Computed values

aniline adsorbed on α-cristobalite SiO2(101) with 4.9 OCH3 per nm², coverage 0.61 per nm², reacted: split into C7H9N (with CH3 from the surface, unbound) and H (on O), 1 N-H bond opened by rev-vdW-DF2//r2SCAN+rVV10 (remark: not checked against measurements; other products may be lower) -> reactive adsorption energy from the gas (negative if exothermic) -0.97 eV
O3 adsorbate on GaN(0001) with H atop three out of four surface Ga atoms, coverage 0.95 per nm², reacted: split into O2H (with H from the surface, on Ga) and OH (with H from the surface, on Ga), 1 O-O bond opened by RPBE-D3//r2SCAN+rVV10 (remark: not checked against measurements; the slab has an unscreened polarization field; other products may be lower) -> reactive adsorption energy from the gas (negative if exothermic) -6.28 eV